Simulation summary

| Compound | Symmetry | Method | Calculated energy gap [eV] |
|---|---|---|---|
| Ge1 Mo2 Si3 | P4mm, No. 99 | HSE06 | 0.00 |